Computed values

MgZr2Ir9 (P4/mmm) by r2SCAN => mean Bader basin volume V_Bader of Mg 4.7 Å3, mean Bader basin volume V_Bader of Zr 10.8 Å3, mean Bader basin volume V_Bader of Ir 17.3 Å3
Ta4Nb5Pt2 (C2/m) by r2SCAN => mean Bader basin volume V_Bader of Ta 17.1 Å3, mean Bader basin volume V_Bader of Nb 15.9 Å3, mean Bader basin volume V_Bader of Pt 21.8 Å3
intermetallic Sr3Pt5In6 (Pmmn) by r2SCAN => mean Bader basin volume V_Bader of Sr 18.2 Å3, mean Bader basin volume V_Bader of Pt 27.4 Å3, mean Bader basin volume V_Bader of In 20.6 Å3
Ce2InBr8 (cerium indium bromide) (C2/m) by r²SCAN+U => mean Bader basin volume V_Bader of Ce 21.4 Å3, mean Bader basin volume V_Bader of In 20.6 Å3, mean Bader basin volume V_Bader of Br 39.0 Å3
K2AgCoF6 (potassium silver cobalt fluoride) (Immm) by r²SCAN+U => mean Bader basin volume V_Bader of K 20.1 Å3, mean Bader basin volume V_Bader of Ag 17.3 Å3, mean Bader basin volume V_Bader of Co 7.2 Å3, mean Bader basin volume V_Bader of F 14.8 Å3
Sr3Rh2Au2Ge4 (strontium rhodium gold germanide) (Immm) by r2SCAN => mean Bader basin volume V_Bader of Sr 18.4 Å3, mean Bader basin volume V_Bader of Rh 20.7 Å3, mean Bader basin volume V_Bader of Au 29.4 Å3, mean Bader basin volume V_Bader of Ge 21.4 Å3
Li6H5F (C2/m) by r2SCAN => mean Bader basin volume V_Bader of Li 3.3 Å3, mean Bader basin volume V_Bader of H 12.6 Å3, mean Bader basin volume V_Bader of F 14.2 Å3
Ba5Si3F (I4/mcm) by r2SCAN => mean Bader basin volume V_Bader of Ba 30.6 Å3, mean Bader basin volume V_Bader of Si 42.9 Å3, mean Bader basin volume V_Bader of F 16.1 Å3
Mg2Co3Si (magnesium cobalt silicide) (P6_3/mmc) by r2SCAN => mean Bader basin volume V_Bader of Mg 5.5 Å3, mean Bader basin volume V_Bader of Co 16.8 Å3, mean Bader basin volume V_Bader of Si 18.2 Å3
RbMg4Bi2As (P4/mmm) by r²SCAN+rVV10 => mean Bader basin volume V_Bader of Rb 30.8 Å3, mean Bader basin volume V_Bader of Mg 7.9 Å3, mean Bader basin volume V_Bader of Bi 62.3 Å3, mean Bader basin volume V_Bader of As 48.9 Å3
NiSe (R-3m) by r²SCAN+rVV10 => mean Bader basin volume V_Bader of Ni 12.1 Å3, mean Bader basin volume V_Bader of Se 23.4 Å3
BiIn4SnSe8 (R3m) by r²SCAN+rVV10 => mean Bader basin volume V_Bader of Bi 24.7 Å3, mean Bader basin volume V_Bader of In 19.7 Å3, mean Bader basin volume V_Bader of Sn 29.9 Å3, mean Bader basin volume V_Bader of Se 33.9 Å3
RhZnAl4 (I41/amd) by r2SCAN => mean Bader basin volume V_Bader of Rh 36.2 Å3, mean Bader basin volume V_Bader of Zn 27.1 Å3, mean Bader basin volume V_Bader of Al 9.6 Å3
Ag5MgSbO6 (P-31c) by r2SCAN => mean Bader basin volume V_Bader of Ag 16.9 Å3, mean Bader basin volume V_Bader of Mg 4.9 Å3, mean Bader basin volume V_Bader of Sb 9.3 Å3, mean Bader basin volume V_Bader of O 12.5 Å3
TcOF4 (P6_3/m) by r²SCAN+rVV10 => mean Bader basin volume V_Bader of Tc 9.3 Å3, mean Bader basin volume V_Bader of O 15.4 Å3, mean Bader basin volume V_Bader of F 15.1 Å3
Zr4IrC2 (zirconium iridium carbide) (Cmcm) by r2SCAN => mean Bader basin volume V_Bader of Zr 13.8 Å3, mean Bader basin volume V_Bader of Ir 28.4 Å3, mean Bader basin volume V_Bader of C 15.4 Å3